Computed values

Within r2SCAN+rVV10, the reaction [I]* + Ru(EtCp)2 → EtCp* + [I]Ru(EtCp)* (Ru(EtCp)2 = bis(ethylcyclopentadienyl)ruthenium) at a full inhibitor layer of iodoethane (bound by EtI → C2H5* + I*; 1.7 per nm²), less one molecule per cell, on TiN (100), bare (simulation cell cross-section 1.78 nm²) is found to have a d(Ru–I) of the reacting pair at the TS of 3.47 Å, a d(C–Ti) of the reacting pair at the TS of 2.55 Å, a shortest reacting Ru–C distance at the TS (of 5) of 2.25 Å and a d(Ru–C)_TS, longest of 5 reacting pairs of 2.96 Å.